Computed values

At the r²SCAN level, RbBe2PS in P3m1, No. 156 shows a theoretical density of 2.97 g/cm³ and a formation energy with respect to competing phases of 98 meV/atom.